DFT results

a mean-field microkinetic model on rev-vdW-DF2 (worse than guessing on published processes) predicts that thermal ALD, film: Mo₃Si, starting surface: Mo₃Si(110), Si-terminated, pulse sequence: MoF₆, Si₂H₆ (doses: 10 Pa for 2 s then 100 Pa for 10 s, with 5 s purges) (remark: this model missed its lab check; some by-products' volatility is assumed; saturation is unsure, as dense layers rebuild the surface; self-limited growth, off the film's composition; the amount may depend on the film's assumed reach) has a net per-cycle Mo growth at 200 °C of 14 atoms/nm², a net per-cycle Si growth at 200 °C of 29 atoms/nm², a net per-cycle Mo growth at 300 °C of 15 atoms/nm², a net per-cycle Si growth at 300 °C of 30 atoms/nm², a net per-cycle Mo growth at 400 °C of 17 atoms/nm² and a net per-cycle Si growth at 400 °C of 34 atoms/nm². a mean-field microkinetic model on RPBE//rev-vdW-DF2 (worse than guessing on published processes) gives thermal ALD of Mo on Mo(110) from MoOCl4, then O2, then CH3OH (doses: 10 Pa for 2 s then 100 Pa for 10 s then 100 Pa for 10 s, with 5 s purges) (remark: this model missed its lab check; saturation is unsure, as dense layers rebuild the surface; no growth of Mo, with solid Mo4O11 favoured; that may be false, as this functional puts deposition too far uphill) a net per-cycle Mo growth at 100 °C of 0.00 atoms/nm², a net per-cycle Mo growth at 200 °C of 0.00 atoms/nm², a net per-cycle Mo growth at 300 °C of 0.00 atoms/nm² and a net per-cycle Mo growth at 400 °C of 0.00 atoms/nm². a mean-field microkinetic model on optB88-vdW//rev-vdW-DF2 (worse than guessing on published processes) predicts that thermal-mode ALD of MoSi₂, step 1 MoO₂Br₂, step 2 SiH₃CH₃, on the Si-terminated tetragonal MoSi₂(112) growth surface (doses: 10 Pa for 2 s then 100 Pa for 10 s, with 5 s purges) (remark: this model missed its lab check; some by-products' volatility is assumed; saturation is unsure, as dense layers rebuild the surface; no growth of MoSi2, with solid SiO2 favoured; that may be false, as this functional puts deposition too far uphill) has a net per-cycle Mo growth at 100 °C of 0.00 atoms/nm², a net per-cycle Si growth at 100 °C of 0.00 atoms/nm², a net per-cycle Mo growth at 200 °C of 0.00 atoms/nm² and a net per-cycle Si growth at 200 °C of 0.00 atoms/nm².